{"formula": "isolated neutral Te–Ta atom pair", "case": "lowest electronic state found, unrestricted calculation", "xc": "scalar-relativistic LDA", "remark": "unlike r2SCAN's", "excess of α over β electrons at an interatomic distance of 0.4 Å": 3, "excess of α over β electrons at an interatomic distance of 1.4 Å": 1}
{"formula": "isolated neutral Co–Zn atom pair", "case": "lowest electronic state found, unrestricted calculation", "xc": "scalar-relativistic CCSD(T)", "remark": "unlike r2SCAN's", "excess of α over β electrons at an interatomic distance of 1.4 Å": 1}
{"formula": "isolated neutral Ne–Ti atom pair", "case": "lowest electronic state found, unrestricted calculation", "xc": "scalar-relativistic r2SCAN", "excess of α over β electrons at an interatomic distance of 2 Å": 4, "excess of α over β electrons at an interatomic distance of 2.2 Å": 4, "excess of α over β electrons at an interatomic distance of 2.4 Å": 4, "excess of α over β electrons at an interatomic distance of 2.6 Å": 4, "excess of α over β electrons at an interatomic distance of 2.8 Å": 4}
{"formula": "isolated neutral Nb–Pt atom pair", "case": "lowest electronic state found, unrestricted calculation", "xc": "scalar-relativistic r2SCAN", "excess of α over β electrons at an interatomic distance of 0.35 Å": 1, "excess of α over β electrons at an interatomic distance of 0.4 Å": 1, "excess of α over β electrons at an interatomic distance of 0.45 Å": 3, "excess of α over β electrons at an interatomic distance of 0.5 Å": 5, "excess of α over β electrons at an interatomic distance of 0.6 Å": 5, "excess of α over β electrons at an interatomic distance of 0.7 Å": 3}
{"formula": "an isolated pair of neutral Al and As atoms", "case": "lowest electronic state found, spin-unrestricted", "xc": "scalar-relativistic r2SCAN", "excess of α over β electrons at an interatomic distance of 1.8 Å": 0.00, "excess of α over β electrons at an interatomic distance of 2 Å": 2, "excess of α over β electrons at an interatomic distance of 2.2 Å": 2}
{"formula": "an isolated pair of neutral Sn and Sb atoms", "case": "lowest electronic state found, spin-unrestricted", "xc": "scalar-relativistic LDA", "remark": "unlike r2SCAN's", "excess of α over β electrons at an interatomic distance of 0.8 Å": 1}
{"formula": "isolated neutral Ge–In atom pair", "case": "lowest electronic state found, unrestricted calculation", "xc": "scalar-relativistic r2SCAN", "excess of α over β electrons at an interatomic distance of 1.5 Å": 1, "excess of α over β electrons at an interatomic distance of 1.6 Å": 1, "excess of α over β electrons at an interatomic distance of 1.8 Å": 1, "excess of α over β electrons at an interatomic distance of 2 Å": 3, "excess of α over β electrons at an interatomic distance of 2.2 Å": 3, "excess of α over β electrons at an interatomic distance of 2.4 Å": 3}
{"formula": "isolated neutral F–Ti atom pair", "case": "lowest electronic state found, unrestricted calculation", "xc": "scalar-relativistic r2SCAN", "excess of α over β electrons at an interatomic distance of 0.125 Å": 1, "excess of α over β electrons at an interatomic distance of 0.15 Å": 1, "excess of α over β electrons at an interatomic distance of 0.2 Å": 1, "excess of α over β electrons at an interatomic distance of 0.25 Å": 1, "excess of α over β electrons at an interatomic distance of 0.3 Å": 1, "excess of α over β electrons at an interatomic distance of 0.35 Å": 1}
{"formula": "isolated neutral Ti–Pt atom pair", "case": "lowest electronic state found, unrestricted calculation", "xc": "scalar-relativistic Hartree-Fock", "remark": "unlike r2SCAN's", "excess of α over β electrons at an interatomic distance of 0.45 Å": 4}
{"formula": "an isolated pair of neutral Cr and Zn atoms", "case": "lowest electronic state found, spin-unrestricted", "xc": "scalar-relativistic LDA", "remark": "unlike r2SCAN's", "excess of α over β electrons at an interatomic distance of 1.3 Å": 2, "excess of α over β electrons at an interatomic distance of 1.4 Å": 4}
{"formula": "isolated neutral S–W atom pair", "case": "lowest electronic state found, unrestricted calculation", "xc": "scalar-relativistic r2SCAN", "remark": "spin-contaminated, so the true ground state's may differ", "excess of α over β electrons at an interatomic distance of 1.3 Å": 0.00, "excess of α over β electrons at an interatomic distance of 1.4 Å": 0.00, "excess of α over β electrons at an interatomic distance of 1.5 Å": 0.00, "excess of α over β electrons at an interatomic distance of 1.6 Å": 0.00, "excess of α over β electrons at an interatomic distance of 1.8 Å": 0.00}
{"formula": "an isolated pair of neutral He and Mg atoms", "case": "lowest electronic state found, spin-unrestricted", "xc": "scalar-relativistic MP2", "remark": "unlike r2SCAN's", "excess of α over β electrons at an interatomic distance of 0.45 Å": 0.00}